At the r2SCAN+rVV10 level, a homoepitaxial Cu adatom on Cu(100) under 1.5% biaxial tensile strain shows a shortest interatomic distance to Cu at the top of the lowest hopping barrier of 2.28 angstrom, an adatom z coordinate at the saddle point of the easiest hop, with the clean surface's topmost atom at z = 0 of 1.78 angstrom, a Bader charge at the transition state for the most favourable hop of 0.01 e and an absolute Hirshfeld spin moment of the adatom at the saddle point of the easiest hop of 0.00 Bohr magnetons.